[PET-OMat-S+D3(BJ) (machine-learned potential)] boron iodide (BI3) (No. 176): lowest optical phonon frequency at Γ (imaginary shown as negative) = 26.39 1/cm
[r2SCAN meta-GGA] ScInAl2O6 (No. 164): E_f = -3.10 eV/atom
[DFT (PBEsol)] InAu2Sb (No. 166) (remark: without LO-TO splitting): highest-frequency Γ mode without LO–TO splitting = 125 1/cm
[r2SCAN meta-GGA] Li2GeI4 (No. 12): avg. NN distance at the Ge site (6 neighbors) = 3.027 angstrom
[Hartree-Fock] CdAlAsS (R3m): calculated E_g = 8.13 eV
[MS-PBEl] Ba4BiTe2I (No. 139): calculated direct band gap = 0.931 eV
[PET-OMAD-S (machine-learned potential)] alpha-tin(II) sulfide (No. 62), +2% isotropic strain within the (100) plane (remark: doubtful: it relaxed to a cell whose proportions differ from the given one's by over 8%): elastic strain energy = 4.784 meV atom⁻¹, mean in-plane stress σ_∥ (positive = tensile) = 1.544 GPa
[HSE06 hybrid DFT] Ga4NAs2P (No. 121): calculated direct band gap = 0.961 eV
[HSE06 hybrid DFT] Ba3BPO3 (No. 194): calculated E_g = 2.27 eV
[RPA@r2SCAN] SiP (P63/mmc): E_f = 0.15 eV/atom; vs experiment: SiP (Cmc21): formation enthalpy = -61.9 kJ/mol, or -0.321 eV/atom (298 K)
[r2SCAN meta-GGA] aluminum diboride (AlB2) (No. 191): average volume per atom = 8.4 Å3/atom
[MS-B86bl] Ga2Al2PSb3 (R3m): calculated E_g = 0.00 eV
[PET-OMAD-S (machine-learned potential)] YScIn2N4 (P2/m): arithmetic mean of the Voigt and Reuss shear moduli = 92.88 GPa, Hill Young's modulus E_H = 237.0 GPa, Poisson's ratio (Voigt–Reuss–Hill average) = 0.276, polycrystalline longitudinal elastic wave velocity v_l = 6.596 km/s, isotropic aggregate V_S = 3.670 km/s, elastic-constant Debye temperature T_D = 522.5 K
[MS-PBEl] Ir3Pd3Ge2Si (P-6): calculated E_g = 0.00 eV
[DSH] LiTiRhSi (No. 216): calculated E_g = 1.72 eV
[HSE06 hybrid DFT] AlNi3Pt4 (No. 139): total magnetic moment per atom = 0.54 μB per atom
[PBEsol+SOC] Ba2SrRuO6 (I4/m) (remark: not the ground state): average DOS within approximately ±0.2 eV of the Fermi level = 0.541 states/eV per atom, largest local spin magnetic moment μ_spin = 1.214 Bohr magnetons, maximum absolute m_orb over all atomic sites = 0.068 Bohr magnetons
[DFT (PBEsol)] MgCd3Se2Te2 (P3m1), at 8 GPa: calculated E_g = 0.68 eV
[DFT (PBEsol)] Hf3TiO8 (No. 71) (remark: doubtful: two programs disagree under PBEsol): static dielectric constant = 57.9
[PBEsol+U] TbSBr (No. 129): largest local spin magnetic moment μ_spin = 5.982 Bohr magnetons
[r2SCAN meta-GGA] AuIn4AlSe8 (No. 111) (remark: doubtful): hole effective mass (harmonic mean over directions) = 0.973 m_0
[PET-OMAD-S (machine-learned potential)] SrSc2HfO6 (No. 164): average volume per atom = 13.3 Å3/atom
[LAK] CaSn2 (No. 164), +1.5% uniaxial strain parallel to [11-20]: average volume per atom = 32.1 Å3/atom
[HSE06 hybrid DFT] InAl4P3Bi2 (No. 160): m_e* = 0.09 m_0